Os-Al compound OsAl (space group Pm3̄m), suspended (110)-oriented film, 1.48 nm in thickness,, at 300 K, for charge transport in the [11̄0] direction in a slab of 7 atomic planes / PBEsol on rescaled r2SCAN geometries (remark: not checked against measurements) / ballistic conductance per width: 18.2 G₀/nm / ballistic conductance per cross-sectional area: 0.949 ×10¹⁵ S/m² / ratio to the bulk's ballistic conductance per area: 0.692 / ratio to the bulk's conductivity (at the same constant relaxation time): 0.506
Al3Hf (space group I4/mmm), free-standing 0.66 nm thick (001) film, D022 structure, 3 atomic layers, both faces Al-terminated, 300 K, current along [110] / r2SCAN (remark: not checked against measurements) / ballistic conductance per width: 5.14 G₀/nm / ballistic conductance per cross-sectional area: 0.600 ×10¹⁵ S/m² / ratio to the bulk's ballistic conductance per area: 1.29 / ratio to the bulk's conductivity (at the same constant relaxation time): 0.913
Al-Sc compound Al₂Sc (space group Fd3̄m), suspended (111)-oriented film, 2.4 nm in thickness,, 21-atomic-layer slab, both surfaces Al-terminated, unrelaxed spacing of 1.64 Å to the subsurface Sc layer, T = 300 K, transport along [101̄] / r2SCAN (remark: not checked against measurements) / ballistic conductance per width (Fermi level shifted by -0.2 eV): 15.1 G₀/nm / ballistic conductance per width (Fermi level shifted by -0.1 eV): 14.9 G₀/nm / ballistic conductance per width (Fermi level shifted by +0.1 eV): 10.9 G₀/nm / ballistic conductance per width (Fermi level shifted by +0.2 eV): 10.6 G₀/nm
Ni (nickel) (space group Fm3̄m), suspended (111)-oriented film, 0.4 nm in thickness,, at 300 K, for charge transport in the [101̄] direction in a slab of 2 atomic planes / RPBE on rescaled PBEsol geometries (remark: not checked against measurements) / ballistic conductance per width: 8.27 G₀/nm / ballistic conductance per cross-sectional area: 1.56 ×10¹⁵ S/m² / ratio to the bulk's ballistic conductance per area: 0.896 / ratio to the bulk's conductivity (at the same constant relaxation time): 1.01 / share of the ballistic conductance in the majority spin channel: 36 %
CoSi (cobalt monosilicide) (space group P2₁3), suspended (100)-oriented film, 0.66 nm in thickness,, ordered adsorption of 5.2 Cl atoms per nm² on the upper surface of a film 12 atomic layers thick, both surfaces ending in Co/Si and cut 0.87 Å above the next Co/Si layer, current flow at 300 K along the in-plane <100> direction that conducts better / r2SCAN (remark: not checked against measurements; a lower magnetic state may have been missed; magnetic here, unlike the bulk, perhaps spuriously; functionals differ widely on its moments; very sensitive to the Fermi level) / ballistic conductance per width: 1.57 G₀/nm / ballistic conductance per cross-sectional area: 0.184 ×10¹⁵ S/m² / ratio to the bulk's ballistic conductance per area: 2.81 / ratio to the bulk's conductivity (at the same constant relaxation time): 3.14 / share of the ballistic conductance in the majority spin channel: 65 % / ratio to the clean film's ballistic conductance (along the same crystal direction): 0.454
Ta₂N (ditantalum nitride) (space group P3̄m1), suspended (0001)-oriented film, 0.49 nm in thickness,, 3-atomic-layer slab, both surfaces Ta-terminated, unrelaxed spacing of 1.26 Å to the subsurface N layer, T = 300 K, transport along [112̄0] / PBEsol on rescaled r2SCAN geometries (remark: not checked against measurements) / ballistic conductance per width (Fermi level shifted by -0.2 eV): 5.53 G₀/nm / ballistic conductance per width (Fermi level shifted by -0.1 eV): 5.28 G₀/nm / ballistic conductance per width (Fermi level shifted by +0.1 eV): 5.87 G₀/nm / ballistic conductance per width (Fermi level shifted by +0.2 eV): 6.18 G₀/nm
TiAl (titanium aluminide) (space group P4/mmm), suspended (111)-oriented film, 1.16 nm in thickness,, slab of 5 atomic layers, T = 300 K, current in the [11̄0] direction, Miller indices based on the 4-atom cell / r2SCAN (remark: not checked against measurements; magnetic here, unlike the bulk, perhaps spuriously) / ballistic conductance per width: 6.27 G₀/nm / ballistic conductance per cross-sectional area: 0.420 ×10¹⁵ S/m² / ratio to the bulk's ballistic conductance per area: 0.500 / ratio to the bulk's conductivity (at the same constant relaxation time): 0.410 / share of the ballistic conductance in the majority spin channel: 40 %
Ag (elemental silver) (space group Fm3̄m), suspended (111)-oriented film, 0.71 nm in thickness,, slab of 3 atomic layers, ordered N adlayer (6.9 atoms/nm²) on the top surface, 300 K, transport along [12̄1] / r2SCAN (remark: not checked against measurements; magnetic here, unlike the bulk, perhaps spuriously; the adsorbed layer is unstable against desorbing as molecules) / ballistic conductance per width (Fermi level shifted by -0.2 eV): 4.59 G₀/nm / ballistic conductance per width (Fermi level shifted by -0.1 eV): 4.33 G₀/nm / ballistic conductance per width (Fermi level shifted by +0.1 eV): 3.65 G₀/nm / ballistic conductance per width (Fermi level shifted by +0.2 eV): 3.71 G₀/nm